Compound, Symmetry, Functional, Remark, Largest atomic moment [μB], Magnetisation [T], Size of the spin polarisation at Fermi level [%], Lead of parallel spins over the best other order [meV per magnetic atom]
GdHf3H8, Pm-3m, r2SCAN meta-GGA, the magnetic order is undecided, 6.86, 0.75, 23, 3
MgPtIr2O6, Cmmm, r2SCAN meta-GGA, -, 0.38, 0.17, 82, 13.5
TiNb2MoN4, P-6m2, r2SCAN meta-GGA, -, 0.29, 0.08, 38, 0.0
TiAu3, Pmmn, r2SCAN meta-GGA, -, 0.56, 0.00, 0.0, -23
MgN2, I4/mmm, r2SCAN meta-GGA, the magnetic order is undecided, 0.18, 0.30, 13, 1
Mo5Ni3P4, Pm, r2SCAN meta-GGA, the magnetic order is undecided, 0.32, 0.00, 0.0, -1
Li4EuP2, R-3m, r2SCAN meta-GGA, -, 6.84, 0.68, 100, 5
CoTeSeBr2, Pm, r²SCAN+rVV10, -, 0.22, 0.03, 52, 6